Calculated properties

- LaLuFe2O6 [R32]: DFT-LDA (remark: doubtful: it includes the strain energy of another functional's geometry) enthalpy of mixing ΔH_mix from the R-3c end members LaFeO3 and LuFeO3 15.75 meV per atom